Computed values

| Formula | Space group | Theory | Remark | Mixing energy relative to Bi2OS2 and Sb2OS2 in the Cmc21 structure [meV/atom] |
|---|---|---|---|---|
| BiSbOS2 | Cmc2_1 | DFT-HSE06 | doubtful: it includes the strain energy of another functional's geometry | 10.15 |